First-principles data

HSE06 run on zircon-type HfSiO4, (N_{O} + Si_{Hf}) complex, ground-state configuration in each charge state (remark: the supercell may bias an open shell's anisotropy; it may have changed its form; a charge isn't stable at this strain; not checked against measurements) finished: thermodynamic transition level ε(0/-1) relative to the valence band maximum at a hydrostatic volumetric strain of +1.5% = 2.430 eV, (0/-1) charge transition level above the VBM at +2% biaxial strain in the (001) plane = 2.322 eV
HSE06 run on zinc-blende GaAs, (Ga_{As} + V_{As}) complex, ground-state configuration in each charge state (remark: a charge isn't stable at this strain) finished: thermodynamic transition level ε(+1/0) relative to the valence band maximum at a hydrostatic volumetric strain of +1.5% = 0.724 eV, thermodynamic transition level +1/0 above the valence band edge for +2% biaxial strain on (001), in the most stable defect orientation = 0.686 eV